First-principles data

* Ni5Rh2Zn (Fmmm): DFT-r2SCAN Bader volume averaged over Ni sites 10.9 Å3, Bader volume averaged over Rh sites 14.4 Å3, Bader volume averaged over Zn sites 10.7 Å3
* Co2La4Sn5 (C2/m): DFT-r2SCAN Bader volume averaged over La sites 25.2 Å3, Bader volume averaged over Co sites 16.9 Å3, Bader volume averaged over Sn sites 32.1 Å3
* Sc2ZrIr3 (Cmmm): DFT-r2SCAN Bader volume averaged over Sc sites 9.6 Å3, Bader volume averaged over Zr sites 12.2 Å3, Bader volume averaged over Ir sites 23.6 Å3
* Ag9In13Sr4 (P-6m2): DFT-r2SCAN Bader volume averaged over Sr sites 21.3 Å3, Bader volume averaged over Ag sites 25.0 Å3, Bader volume averaged over In sites 25.4 Å3
* BaGaN (Pmma): r2SCAN+rVV10 Bader volume averaged over Ba sites 27.1 Å3, Bader volume averaged over Ga sites 25.4 Å3, Bader volume averaged over N sites 15.3 Å3
* CuLa3O6 (Cmc2_1): DFT-r2SCAN Bader volume averaged over La sites 18.8 Å3, Bader volume averaged over Cu sites 11.3 Å3, Bader volume averaged over O sites 15.1 Å3
* C11H12N4O8Zn2 (P-1): r2SCAN+rVV10 Bader volume averaged over Zn sites 10.0 Å3, Bader volume averaged over C sites 7.6 Å3, Bader volume averaged over O sites 15.5 Å3, Bader volume averaged over N sites 12.6 Å3, Bader volume averaged over H sites 4.8 Å3
* AcOTl2 (P4/nmm): r2SCAN+rVV10 Bader volume averaged over Ac sites 24.6 Å3, Bader volume averaged over Tl sites 32.1 Å3, Bader volume averaged over O sites 14.8 Å3
* RbLi6(BO3)2F (Pnma): DFT-r2SCAN Bader volume averaged over Rb sites 26.7 Å3, Bader volume averaged over Li sites 2.9 Å3, Bader volume averaged over B sites 1.7 Å3, Bader volume averaged over O sites 17.1 Å3, Bader volume averaged over F sites 19.0 Å3
* CaLa3Pd8 (R3m): DFT-r2SCAN Bader volume averaged over Ca sites 13.5 Å3, Bader volume averaged over La sites 21.1 Å3, Bader volume averaged over Pd sites 19.9 Å3
* MgSb2O4 (P42/mbc): DFT-r2SCAN Bader volume averaged over Mg sites 4.6 Å3, Bader volume averaged over Sb sites 22.4 Å3, Bader volume averaged over O sites 14.6 Å3
* Co4ZnZr (F-43m): DFT-r2SCAN Bader volume averaged over Zr sites 13.1 Å3, Bader volume averaged over Co sites 12.9 Å3, Bader volume averaged over Zn sites 13.3 Å3
* vacancy-ordered double perovskite Cl6Cs2W: r2SCAN+U+rVV10 Bader volume averaged over Cs sites 35.2 Å3, Bader volume averaged over W sites 12.8 Å3, Bader volume averaged over Cl sites 30.2 Å3
* FeN2F2 (C2/m): r2SCAN+rVV10 Bader volume averaged over Fe sites 11.0 Å3, Bader volume averaged over N sites 16.1 Å3, Bader volume averaged over F sites 13.7 Å3
* Bi5Ca2In5 (C2/m): r2SCAN+rVV10 Bader volume averaged over Ca sites 15.9 Å3, Bader volume averaged over In sites 29.4 Å3, Bader volume averaged over Bi sites 36.7 Å3
* TlTiVO6 (P42nm): DFT-r2SCAN Bader volume averaged over Tl sites 14.8 Å3, Bader volume averaged over Ti sites 6.9 Å3, Bader volume averaged over V sites 6.3 Å3, Bader volume averaged over O sites 12.3 Å3